First-principles data

* clean Ru(0001) surface, band of the W-Cl stretch of Cl bonded to W (one mode per cell) at the reacting site after the step WCl4* → WCl3* + Cl* (earlier: WCl5 dissociates at its bond to Cl), lateral cell size 1.0 nm²: rev-vdW-DF2 (remark: the product may have lower forms) mean length of the stretching bonds 2.323 Å
* mixed adlayer of H2S, SH and H on sphalerite-structure ZnS(110), formed by adsorbing one molecule per top-layer Zn and dissociating a third of the molecules, band of the S-H stretch of weakly hydrogen-bonded SH2 bonded to Zn (the 3rd highest in wavenumber of 3 such; 2 modes per cell) at the reacting site before the step S-H* + SiMe3(NMe2) → S-SiMe3* + HNMe2, lateral cell size 1.2 nm²: r²SCAN+rVV10 mean length of the stretching bonds 1.370 Å, Cartesian force constant between the bond's two atoms (along the bond) 19.8 eV/Å², hydrogen-bond length from H to S 2.41 Å
* dimerized Si(100) slab (2×1 reconstruction, one terminal H per dimer atom), band of the C-H stretch of CH bonded to two C (4 modes per cell) at the reacting site after the step Si-H* + CoCp2 → Si-C5H5* + CoH(C5H5), lateral cell size 1.2 nm²: rev-vdW-DF2 (remark: the product may have lower forms) mean length of the stretching bonds 1.091 Å
* hydroxylated α-cristobalite SiO2(101) (single silanols, 4.9 OH/nm²), band of the Si-O stretch of O bonded to Mo and Si (mixed with the Mo-O stretch of O bonded to Mo and Si; one mode per cell) at the reacting site before the step O-MoCl3(OH)* + H2O → O-MoCl2(OH)2* + HCl (earlier: MoCl5 binds at O-H and loses Cl as HCl, then H2O replaces the grafted group's Cl with OH, releasing HCl), lateral cell size 1.6 nm²: r²SCAN+rVV10 mean length of the stretching bonds 1.665 Å, Cartesian force constant between the bond's two atoms (along the bond) 14.8 eV/Å², share of the named motion in the band 48 %
* germanium (100)-(2×1) surface with one OH group and one hydrogen atom per dimer and the groups lined up on one side of the row, band of the antisymmetric Si-C stretch of CH3 bonded to Si (mixed with the rock of CH3 bonded to Si; one mode per cell) at the reacting site after the step O-H* + SiMe3(NMe2) → O-SiMe3* + HNMe2, lateral cell size 1.3 nm²: rev-vdW-DF2 (remark: the product may have lower forms) mean length of the stretching bonds 1.873 Å
* clean Cu(111) surface, band of the C-C stretch of CH bonded to two C and Ru (the lower in wavenumber of 2 such; one mode per cell) at the reacting site after the step RuCp2 → Ru(C5H5)* + C5H5*, lateral cell size 0.9 nm²: rev-vdW-DF2 (remark: the product may have lower forms) mean length of the stretching bonds 1.437 Å
* OH-terminated monoclinic HfO2(001) (7.6 bridging OH nm⁻²), band of the Hf-O stretch of O bonded to two Hf (mixed with the antisymmetric Hf-O stretch of O bonded to three Hf; skeletal bend at Hf bonded to Cl and four O; one mode per cell) at the reacting site after the step O-H* + (O)2HfCl2* → (O)3HfCl* + HCl (earlier: HfCl4 binds at O-H and loses Cl as HCl, then the grafted group loses Cl as HCl to another O-H; one surface proton had also moved), lateral cell size 1.1 nm²: r²SCAN+rVV10 (remark: the product may have lower forms) mean length of the stretching bonds 1.991 Å, Cartesian force constant between the bond's two atoms (along the bond) 12.8 eV/Å²
* clean Rh(111) surface, band of the symmetric Rh-Al stretch of Al bonded to two C and three Rh (mixed with the motion of the slab's own bonds; one mode per cell) at the reacting site after the step AlMe3 → AlMe2* + Me*, lateral cell size 1.0 nm²: DFT (PBEsol) (remark: the product may have lower forms) mean length of the stretching bonds 2.444 Å
* Mo(110), with half a layer of O in threefold hollows (2×1), band of the antisymmetric Mo-N stretch of NH2 bonded to two Mo (one mode per cell) at the reacting site after the step NH3 → NH2* + H* (NH3 dissociates at a bond to H), 1.1 nm² cell: rev-vdW-DF2 (remark: the product may have lower forms) mean length of the stretching bonds 2.170 Å
* β-Si3N4(0001) with NH2 and NH coverages of 6.0 and 6.0 nm⁻², band of the N-H stretch of hydrogen-bonded NH bonded to two Si (one mode per cell) at the reacting site after the step Ru(dmbd)(CO)3 → Ru(dmbd)(CO)2* + CO (dmbd = 2,3-dimethylbutadiene), lateral cell size 1.5 nm²: DFT (PBEsol) (remark: the product may have lower forms) mean length of the stretching bonds 1.025 Å
* clean Ir(111) surface, band of the Ir-C stretch of CH3 bonded to Ir (one mode per cell) at the reacting site after the step SiMe3* → SiMe2* + Me* (earlier: SiMe3(NMe2) dissociates at its bond to NMe2), lateral cell size 1.0 nm²: rev-vdW-DF2 (remark: the product may have lower forms) mean length of the stretching bonds 2.128 Å
* bare W(110), band of the symmetric C-H stretch of CH3 bonded to C (one mode per cell) at the reacting site after the step EtSH → SEt* + H* (EtSH dissociates at a bond to H), 1.1 nm² cell: DFT (PBEsol) (remark: the product may have lower forms) mean length of the stretching bonds 1.104 Å
* a-InGaZnO4 surface at a coverage of 6.9 OH/nm², band of the antisymmetric Zn-O stretch of O bonded to Hf and two Zn (one mode per cell) at the reacting site before the step O-HfCl3* + H2O → O-HfCl2(OH)* + HCl (earlier: HfCl4 binds at O-H and loses Cl as HCl), lateral cell size 1.2 nm²: r²SCAN+rVV10 (remark: one small patch, and a learned potential made the glass; other bonds also changed, which the equation doesn't show) mean length of the stretching bonds 1.976 Å, Cartesian force constant between the bond's two atoms (along the bond) 5.5 eV/Å²
* 4H-SiC(0001), with one OH on each top Si atom, band of the Si-O stretch of OH bonded to Si (the lower in wavenumber of 2 such; 6 modes per cell) at the reacting site before the step O-H* + Hf(NMe2)4 → O-Hf(NMe2)3* + HNMe2, 1.0 nm² cell: DFT (PBEsol) (remark: an idealized termination) mean length of the stretching bonds 1.665 Å
* bare β-Ga2O3(010), band of the symmetric C-H stretch of CH3 bonded to N (2 modes per cell) at the reacting site after the step SiMe3(NMe2) → SiMe3* + NMe2*, 1.4 nm² cell: rev-vdW-DF2 (remark: the product may have lower forms) mean length of the stretching bonds 1.104 Å
* clean Al(111) surface, band of the symmetric Al-Mo stretch of Mo bonded to four Al and four Cl (mixed with the motion of the slab's own bonds; Al-Cl stretch of Cl bonded to Al and Mo; one mode per cell) at the reacting site before the step MoCl4* → MoCl3* + Cl* (earlier: MoCl5 dissociates at its bond to Cl), lateral cell size 1.1 nm²: DFT (PBEsol) mean length of the stretching bonds 2.567 Å
* otherwise clean Si0.75Ge0.25(001)-2×1, band of the Si-Cl stretch of Cl bonded to Si (one mode per cell) at the reacting site before the step Cl* + H* → HCl(g) (at the two atoms of one dimer (Si-Cl and Si-H)), lateral cell size 2.4 nm²: DFT (PBEsol) mean length of the stretching bonds 2.085 Å
* pristine α-Al2O3(0001), band of the antisymmetric N-C stretch of CH3 bonded to N (one mode per cell) at the reacting site after the step SiMe3(NMe2) → SiMe3* + NMe2*, lateral cell size 1.4 nm²: rev-vdW-DF2 (remark: other bonds also changed, which the equation doesn't show; the product may have lower forms) mean length of the stretching bonds 1.449 Å
* bare (10-10) surface of AlN, band of the Si-N stretch of N bonded to three Al and Si (mixed with the symmetric Al-N stretch of N bonded to three Al and Si; skeletal bend at Al bonded to four N; one mode per cell) at the reacting site after the step SiMe3(NMe2) → SiMe3* + NMe2*, lateral cell size 0.9 nm²: r²SCAN+rVV10 (remark: the product may have lower forms) mean length of the stretching bonds 1.774 Å, Cartesian force constant between the bond's two atoms (along the bond) 13.9 eV/Å², share of the named motion in the band 50 %
* hydroxylated bixbyite Y2O3(111), with 3.1 bridging OH per nm², band of the O-H stretch of OH bonded to three Y (2 modes per cell) at the reacting site before the step O-H* + MoO2Cl2 → O-MoO2Cl* + HCl, 1.9 nm² cell: r²SCAN+rVV10 mean length of the stretching bonds 0.961 Å, Cartesian force constant between the bond's two atoms (along the bond) 50.1 eV/Å²
* clean Si0.5Ge0.5(001)-2×1, band of the Si-Si stretch of SiH2 bonded to two Si (mixed with the Si-Si stretch of SiH3 bonded to Si; one mode per cell) at the reacting site after the step Si2H6(g) → Si2H5* + H* (at the two atoms of one dimer (bare Si and bare Si)), 2.5 nm² cell: r²SCAN+rVV10 (remark: the product may have lower forms) mean length of the stretching bonds 2.335 Å, Cartesian force constant between the bond's two atoms (along the bond) 8.9 eV/Å², share of the named motion in the band 52 %
* fluorinated hexagonal La2O3(0001), with 15.0 F per nm², band of the La-F stretch of F bonded to three La (mixed with the symmetric La-F stretch of F bonded to two La; antisymmetric La-F stretch of F bonded to three La; one mode per cell), 1.2 nm² cell: DFT (PBEsol) (remark: one of several forms of this termination) mean length of the stretching bonds 2.397 Å